DFT results

LiGaSi (P6$_3$/mmc) by rSCAN => m$_h$* (harmonic average over directions) 0.279 m₀
MgCd4SSe4 (Imm2) by r²SCAN => m$_h$* (harmonic average over directions) 0.356 m₀
K5NaO2Po (P4/mmm) by r2SCAN+D3(BJ)-ATM (remark: doubtful) => m$_h$* (harmonic average over directions) 2.695 m₀
MgHgO$_2$ (Pmmn) by mBJ (remark: doubtful) => m$_h$* (harmonic average over directions) 2.140 m₀
Li$_4$SSe (R$\bar{3}$m) by GGA-PBEsol => m$_h$* (harmonic average over directions) 0.620 m₀, modulus of rigidity (Hill average) 29.72 GPa, Hill-averaged Young's modulus 70.89 GPa, C$_{11}$ 78.03 GPa, C$_{12}$ 19.18 GPa
GaAlB2N4 (Cm) by LAK => m$_h$* (harmonic average over directions) 0.816 m₀
Na$_3$BiSb$_2$Te$_6$ (C2/m) by GGA-PBEsol (remark: doubtful: it relaxed to a cell whose proportions differ from the given one's by over 8%) => m$_h$* (harmonic average over directions) 0.483 m₀, modulus of rigidity (Hill average) 17.28 GPa, Hill-averaged Young's modulus 43.63 GPa, maximum phonon frequency at Γ (simulation cell) 157.4 cm-1, excess enthalpy over a mechanical mixture of R$\bar{3}$m NaBiTe$_2$ and R$\bar{3}$m NaSbTe$_2$ 0.614 meV per atom, Hill-averaged Poisson ratio 0.262
CsK3Au2Bi2 (Pm) by r²SCAN (remark: doubtful) => m$_h$* (harmonic average over directions) 1.935 m₀